Simulation summary

Calculations on the band of the symmetric C-H stretch of CH3 bonded to N (2 modes per cell) at the reacting site after the step O-SiMe3* + Sn(NMe2)4 → O-Sn(NMe2)3* + SiMe3(NMe2) (earlier: SiMe3(NMe2) binds at O-H and loses NMe2 as HNMe2) on hydroxylated (101) face of α-cristobalite SiO2 with 4.9 OH nm⁻² present as single silanols (1.6 nm² supercell) with rev-vdW-DF2 (remark: not checked against measurements; the product may have lower forms) yield an IR band intensity per simulation cell (electric field along the surface normal) of 26 km/mol.